Pd4Cu3Ga (space group Cmmm), Cmmm order with 42% unlike pairs by rMS-RPBEl (remark: doubtful: it includes the strain energy of another functional's geometry) -> formation energy -0.35 eV per atom
Ni2Cu2Sn3 (space group Amm2) by HSE06 -> lowest optical phonon at the zone centre (negative if imaginary) 57.50 cm⁻¹
AlGa3In4P8 (space group P-4m2) by r²SCAN -> computed smallest direct gap 1.534 eV
CdRh7 (space group Fm-3m) by r²SCAN -> volume 14.3 Å³ per atom